DFT results

Formula & Case & Functional & Remark & Result \\
\hline
a-SiO2 surface, OH coverage 4.1 nm⁻² & etch step (*O)SiF3 + HF(g) → *OH + SiF4(g) (HF breaking the last Si-O back bond, with a neighbouring group of the surface as the proton's relay; once the site has reacted with 1 HF), at a site where one Si atom starts bonded to F at 1.56, F at 1.57, F at 1.57, O at 1.59 Å, 1.45 nm² cell & ωB97M-V//r²SCAN+rVV10 with a CCSD(T) cluster correction & not checked against measurements; a better way to the gas may need less; one patch of a glass that a learned potential made; one site of one small amorphous model; the surface is metastable, as it has a lower form & E_des of the gaseous product 0.32 eV \\
Si(111):H with one H per top Si & etch step (*Si)SiI3 + I(g) → *Si• + SiI4(g) (I• breaking the last Si-Si back bond), 1.15 nm² cell & RPBE//r²SCAN+rVV10 & not checked against measurements; its electronic state is in doubt & E_des of the gaseous product -0.32 eV \\
TiN(111), with a full layer of NH in the places of the next N & reaction N-H* + Hf(NMe2)4 → N-Hf(NMe2)3* + HNMe2 (first ligand exchange), 0.93 nm² cell & RPBE//r²SCAN+rVV10 & not checked against measurements; includes a rearrangement after desorption & product desorption energy -1.43 eV \\
Ag(111) with 3.5 Cl/nm² on the terrace & etch step *AgCl + *Cl → AgCl2(g) (the Ag is an adatom, and takes Cl from the terrace), 1.15 nm² cell & rev-vdW-DF2//r²SCAN+rVV10 & not checked against measurements; its electronic state is in doubt; the open-shell product is less sure; the product is barely a minimum & E_des of the gaseous product 2.94 eV \\
(001)-oriented tetragonal SrTiO3 with a clean TiO2-terminated surface & etch step *Ti + *OH + HCl(g) → *Ti-Cl + H2O(g) (HCl turning OH into H2O, with its Cl going to Ti; once the site has reacted with 1 HCl), 1.21 nm² cell & ωB97M-V//r²SCAN+rVV10 & not checked against measurements; a better way to the gas may need less & E_des of the gaseous product 1.36 eV \\
Mo(110) with 3.6 Cl/nm² on the terrace & etch step *MoCl4 + *Cl → MoCl5(g) (the Mo is an adatom, and takes Cl from the terrace), 1.12 nm² cell & RPBE//r²SCAN+rVV10 & not checked against measurements; a structure isn't fully relaxed; its electronic state is in doubt; the open-shell product is less sure & product desorption energy, starting from its lowest-energy adsorption mode found 3.80 eV \\
amorphous Si3N4 with 4.3 F and 4.3 NH per nm² & etch step (*N)3SiF + HF(g) + H2O(g) → (*N)2SiF2 + *NH + H2O(g) (HF breaking the Si-N back bond, with H2O as the proton's relay), at the Si that starts bonded to F at 1.58, N at 1.73, N at 1.77 and N at 1.80 Å, whose 1.77 Å bond breaks, 1.16 nm² cell & RPBE//r²SCAN+rVV10 & not checked against measurements; a better way to the gas may need less; its edge-sharing tetrahedra may be unusually reactive; one patch of a glass that a learned potential made; one site of one small amorphous model; the surface is metastable, as it has a lower form & desorption energy of the gas-phase product 0.13 eV \\
Cl-covered Si(001)-2×1 & reaction Ge2H6(g) + Cl* → GeH3* + GeH3Cl(g) (exchange with a surface group; the two bonds swap partners) at a surface Ge atom next to Si, 2.36 nm² cell & HSE06-D3(BJ)//r²SCAN+rVV10 & not checked against measurements; includes a rearrangement after desorption & product desorption energy -0.02 eV \\
LaF3(0001) surface & ligand transfer F* + Si(CH3)4 → CH3* + SiF(CH3)3, which hands CH3 to a top La atom (originally bonded to 9 F), 1.33 nm² cell & ωB97M-V//r²SCAN+rVV10 & not checked against measurements; includes a rearrangement after desorption; other bonds change too & E_des of the gaseous product 0.05 eV \\
hydroxylated wurtzite ZnO(0001), with 5.6 bridging OH per nm² & etch step *Zn + *OH + HBr(g) → *Zn-Br + H2O(g) (HBr turning OH into H2O), 1.08 nm² cell & HSE06-D3(BJ)//r²SCAN+rVV10 & not checked against measurements; a better way to the gas may need less; the polar slab has an unscreened field & desorption energy of the gas-phase product 1.09 eV \\
Co(0001) with 7.1 Cl/nm² on the terrace & etch step *CoCl + *Cl → CoCl2(g) (the Co is an adatom, and takes Cl from the terrace), 0.84 nm² cell & rev-vdW-DF2//r²SCAN+rVV10 & not checked against measurements; the open-shell product is less sure; the product is barely a minimum & E_des of the gaseous product 2.02 eV \\
a-InGaZnO4 surface, OH coverage 6.9 nm⁻² & etch step *In + *OH + HI(g) → *In-I + H2O(g) (HI turning OH into H2O, with its I going to In), 1.16 nm² cell & ωB97M-V//r²SCAN+rVV10 & not checked against measurements; a better way to the gas may need less; one patch of a glass that a learned potential made; the surface is metastable, as it has a lower form & E_des of the gaseous product 0.47 eV \\
Nb(110) with 0.8 F/nm² on the terrace & etch step *NbOF2 + *F → NbOF3(g) (the Nb is an adatom, and takes F from the terrace), 1.23 nm² cell & r²SCAN+rVV10 & not checked against measurements & E_des of the gaseous product 3.45 eV; product desorption energy, starting from its lowest-energy adsorption mode found 3.65 eV \\
fluorinated rutile TiO2(110) surface with 5.2 terminal and 5.2 bridging F atoms per nm² & etch step *TiF + *O + HF(g) + HF(g) → *TiF-F + *O-H + HF(g) (HF splitting its H-F bond over TiF and O, with a second HF as the proton's relay), 1.15 nm² cell & RPBE//r²SCAN+rVV10 & not checked against measurements; a better way to the gas may need less; sensitive to the slab's thickness; the surface is metastable, as it has a lower form & E_des of the gaseous product 0.01 eV \\
fluorine-terminated m-ZrO2(-111) with a F surface density of 18.0 nm⁻² & ligand transfer F* + SiHCl(CH3)2 → Cl* + SiHF(CH3)2, which hands Cl to a top Zr atom (originally bonded to 5 F and 3 O), 1.33 nm² cell & RPBE//r²SCAN+rVV10 & not checked against measurements; includes a rearrangement after desorption; the ligand ends on another atom; the starting site has a lower form; the surface is metastable, as it has a lower form & E_des of the gaseous product -1.56 eV \\
W(110) with 0.9 Br/nm² on the terrace & etch step *WBr3 + *Br → WBr4(g) (the W is an adatom, and takes Br from the terrace), 1.13 nm² cell & RPBE//r²SCAN+rVV10 & not checked against measurements; the open-shell product is less sure & product desorption energy, starting from its lowest-energy adsorption mode found 3.57 eV \\